At the DFT (r2SCAN) level, SrNiAs in P63/mmc shows a compression modulus of 74 GPa.
At the DFT (r2SCAN) level, LaAgBiSb in P4/nmm shows a compression modulus of 62 GPa.